Task: estimate the optPBE-vdW result for Ti2Pd3 (010) (Cmcm) (9.4 Å slab).
Answer: work function φ 4.56 eV

Task: estimate the r2SCAN+SOC result for the (010) surface of Ag3SeF2 (Immm) (5.2 Å film) (remark: doubtful).
Answer: work function φ 5.33 eV

Q: What does optPBE-vdW give for Y4RuPt3 (110) (P4/mmm) (12.1 Å slab)?
A: The work function φ is 3.62 eV.

Task: estimate the GGA-PBEsol result for Mg3Y3PdCu2 (10-10) (P-62m) (19.2 Å slab).
Answer: work function φ 3.21 eV